Compound, Space group, System, Theory, Remark, Result
MoAlN2, "P3m1, #156", "(11-20) facet, 4.5 Å film", HSE06, doubtful: it includes the strain energy of another functional's geometry, specific surface energy 1.27 J m-2
SrCaNCl, "R3m, #160", -, SCAN+rVV10, -, effective mass of electrons 0.57 mₑ
Co4B6O13, "I-43m, #217", "Bi-for-Co substitution (Bi_Co), 1 in 8", PBEsol, not the ground state, net spin magnetic moment per cell 20 Bohr magnetons; highest spin moment of any atom 2.456 Bohr magnetons
Ti2Pt9Ge, "P4/mmm, #123", "neutral Ti-site vacancy (V_Ti), 24-atom cell", r²SCAN, -, average outward displacement of the defect's nearest neighbors -0.013 Å; largest displacement of a host atom 0.327 Å
lithium arsenide, "P6_3/mmc, #194", "(0001) facet, 11.7 Å film", HSE06, -, E_vac − E_CBM 1.65 eV
Mg2Cd2HgSeTe4, "C2, #5", -, PBEsol+D3, -, cell volume per atom 31.8 Å³/atom
MgRuAs, P-62m, "(10-10) surface, 5.8 Å film", PET-MAD-S 1.6 (machine-learned potential), -, specific surface energy 1.50 J m-2
orthorhombic MnAl6, -, "Ga-for-Mn substitution (Ga_Mn), 1 in 4", r²SCAN, -, substitutional energy 2.22 eV